Simulation summary

Within HSE06 hybrid DFT, Al on C's site next to a vacancy of C in C (Fd-3m) (charge 0, spin 1/2, about Cs symmetry, nucleus: C with 4 C at 1.54 to 1.56 Å, 2.46 Å from the atom with the most spin) is found to have a smallest-magnitude principal value of the ¹³C hyperfine tensor of 9.71 MHz, an A(¹³C) principal value (second largest in magnitude) of 9.97 MHz, an A(¹³C) principal value (largest in magnitude) of 18.6 MHz and a core-polarization contribution to the ¹³C isotropic hyperfine coupling constant of -2.91 MHz.
P at the C position adjacent to Be at the Si position in 4H-SiC (4H polytype, charge 0, spin 1/2, on the hexagonal site of Si and the quasi-cubic site of C, about C1 symmetry, nucleus: C with 4 Si at 1.88 to 1.90 Å, 5.97 Å from the atom with the most spin) was studied in HSE06 hybrid DFT, where its smallest-magnitude principal value of the ¹³C hyperfine tensor equals 6.22 MHz, its A(¹³C) principal value (second largest in magnitude) equals 6.31 MHz, its A(¹³C) principal value (largest in magnitude) equals 20.0 MHz and its core-polarization contribution to the ¹³C isotropic hyperfine coupling constant equals -5.00 MHz.